## tetragonal Cu$_2$MgSiSe$_4$ in I-42m, no. 121
r2SCAN results
F$_{vib}$(50 K): 33 meV atom⁻¹
F$_{vib}$(100 K): 28 meV atom⁻¹
F$_{vib}$(200 K): 8 meV atom⁻¹
F$_{vib}$(298 K): -22 meV atom⁻¹
F$_{vib}$(600 K): -158 meV atom⁻¹
F$_{vib}$(1000 K): -397 meV atom⁻¹

## BaZnGeSe4 in Ama2
r2SCAN+rVV10 results
r.m.s. amplitude of vibration of barium parallel to the a axis at 298 K: 0.112 Å
root-mean-square displacement of barium atoms along b at 298 K: 0.109 Å
rms displacement of Ba along c at 298 K: 0.145 Å
r.m.s. amplitude of vibration of zinc parallel to the a axis at 298 K: 0.145 Å
root-mean-square displacement of zinc atoms along b at 298 K: 0.141 Å
rms displacement of Zn along c at 298 K: 0.100 Å

## LuCu2O4 in I41/a
r2SCAN results
√⟨u²⟩ per Cartesian component for Lu at 298 K: 0.062 Å
√⟨u²⟩ per Cartesian component for Cu at 298 K: 0.064 Å
√⟨u²⟩ per Cartesian component for O at 298 K: 0.073 Å

## cubic Sr$_2$CaMoO$_6$ in Fm-3m, no. 225
HSE06 results
optical dielectric constant: 4.05
refractive index: 2.01
refractive index anisotropy (Δn): 0.000
reflectance R (hν < E$_g$): 0.113
electronic contribution to the polarizability: 16.9 Å³ per formula unit

## Bi2MgSe4 in R-3m, electrons
r2SCAN with spin–orbit coupling results
remark: The undoped crystal's own electrons and holes change the coefficient by 10 μV/K or more up to 10¹⁸ per cm³ at 600 K and up to 10¹⁹ at 900 K, and the second set's often at heavier doping and lower temperature too. Those values hang on the gap, and on giving electrons and holes the same relaxation time. r2SCAN usually makes a gap too narrow. HSE06 gives these bands a gap of 0.51 eV
peak thermoelectric power factor per relaxation time at 300 K: 2.5 ×10¹⁰ W/(m K² s)
peak thermoelectric power factor per relaxation time at 600 K: 8.0 ×10¹⁰ W/(m K² s)
peak thermoelectric power factor per relaxation time at 900 K: 15 ×10¹⁰ W/(m K² s)

## tetragonal ZnInAlS$_4$ in I-4, no. 82, 600 K
r2SCAN results
50% quantile of the κ$_L$-weighted phonon frequency distribution for a 100 nm grain size: 52 1/cm
90% quantile of the κ$_L$-weighted phonon frequency distribution for a 100 nm grain size: 84 1/cm

## cubic Gd$_3$Bi$_5$O$_{12}$ in I-43m, no. 217
r2SCAN results
remark: without LO-TO splitting
highest-frequency Γ mode without LO–TO splitting: 632 1/cm

## SrTiSiO5 in C2/c
r2SCAN results
remark: without LO-TO splitting
highest-frequency Γ mode without LO–TO splitting: 966 1/cm